1. ordered Ba0.5Sr0.5ZrAs2O8 (space group C2/m): DFT (PBEsol) (remark: doubtful: the cell and its end members may not have kept one structure) energy of mixing from BaZrAs2O8 and SrZrAs2O8 in the C2/m structure 3.589 meV/atom